1. Mg,O-codoped wurtzite Al₀.₆₇Sc₀.₃₃N with 2.08% of the cation sites occupied by Mg and 2.08% of the anion sites by O, stress-free, one quasi-random Al31Sc16MgN47O cell, single domain: r2SCAN+rVV10 (remark: not checked against measurements) piezoelectric constant e33 2.65 C/m², piezoelectric constant e31 -0.78 C/m², piezoelectric constant e15 -0.24 C/m², e31,f piezoelectric coefficient of a substrate-clamped film -2.57 C/m²
2. wurtzite-structure AlN containing 4.17 at.% zinc and 4.17 at.% hafnium relative to total cations, stress-free, one quasi-random Al44Zn2Hf2N48 cell, single domain: HSE (remark: not checked against measurements) piezoelectric constant e33 1.66 C/m², piezoelectric constant e31 -0.62 C/m², piezoelectric constant e15 -0.32 C/m², e31,f piezoelectric coefficient of a substrate-clamped film -1.17 C/m²
3. wurtzite-type Al₀.₆₇Sc₀.₃₃N with yttrium substituted on 16.7% of the cation sites, (0001) film at -2% biaxial strain, one quasi-random Al24Sc16Y8N48 cell, single domain: DFT-LDA (remark: not checked against measurements) piezoelectric constant e33 2.66 C/m², piezoelectric constant e31 -0.87 C/m², piezoelectric constant e15 -0.39 C/m², e31,f piezoelectric coefficient of a substrate-clamped film -2.93 C/m²
4. wurtzite-type GaN with lutetium substituted on 33.3% of the cation sites, (0001) film at -2% biaxial strain, one quasi-random Ga32Lu16N48 cell, single domain: DFT-LDA (remark: not checked against measurements) piezoelectric constant e33 1.16 C/m², piezoelectric constant e31 -0.60 C/m², piezoelectric constant e15 -0.43 C/m², e31,f piezoelectric coefficient of a substrate-clamped film -1.18 C/m²